Simulation summary

compound; space group; case; method; remark; result
CsCl-type RhAl; -; ε_[110] = +2%, uniaxial; PBEsol; without LO-TO splitting; highest phonon wavenumber at q = 0 (without LO–TO splitting) 300 cm⁻¹
orthorhombic Cu3Ni3Sn2 intermetallic; Fmmm, no. 69; biaxially strained by +3% in the (100) plane; HSE06; doubtful; strain energy 1.434 meV per atom
monoclinic In2AlGaN3P; Cm, no. 8; -; LDA; doubtful: it includes the strain energy of another functional's geometry; E_form -0.43 eV/atom
Al8Ge; I4/mmm; -; rSCAN; -; D(E) averaged from about 0.2 eV below to about 0.2 eV above EF 0.377 states/eV per atom